First-principles data

PBEsol gives Ag₅In₄ in I4/mmm an E_form of 0.01 eV/atom. r2SCAN gives CaRuFeP₂ in I4̄m2 an E_form of -0.84 eV/atom. vdW-DF-cx predicts that TiNbCo₅Pt in Pmm2 has an E_form of -0.36 eV/atom. r2SCAN predicts that Gd₂PdAl₄Si₂ in I4/mmm (remark: doubtful: it includes the strain energy of another functional's geometry) has an E_form of -0.66 eV/atom. PBEsol gives Ba₂ZnAsBi in Cmc2₁ an E_form of -0.82 eV/atom. mBEEF predicts that C₁₀H₈ClNO₂S in P1̄ (remark: doubtful: it includes the strain energy of another functional's geometry) has an E_form of -0.15 eV/atom. WC gives ordered AgAl₀.₂₅Ga₀.₇₅S₂ in C2 (remark: doubtful: it includes the strain energy of another functional's geometry) an E_form of -0.57 eV/atom. PBEsol gives ScZn₄As₂ in P4₂/mnm an E_form of -0.14 eV/atom. r2SCAN-L predicts that TeS₂ in P2₁2₁2₁ (remark: doubtful: it includes the strain energy of another functional's geometry) has an E_form of 0.13 eV/atom. PET-OMat-S (machine-learned potential) gives Co₂Ag₂Ni in I4mm an E_form of 0.18 eV/atom. AM05 predicts that Y₂ZnIn in P4/mmm (remark: doubtful: it includes the strain energy of another functional's geometry) has an E_form of -0.46 eV/atom. PET-OMat-S (machine-learned potential) predicts that VIr4Ni3 in I4/mmm has an E_form of -0.18 eV/atom. PBEsol predicts that CrSn2 in Fddd has an E_form of 0.08 eV/atom. r2SCAN gives Ru₃Ga in Pm3̄m an E_form of 0.16 eV/atom. PBEsol predicts that KLaNb₂O₆ in C2/m has an E_form of -2.67 eV/atom. rVV10 gives C₇H₇BrO₄ in P1̄ an E_form of -0.57 eV/atom.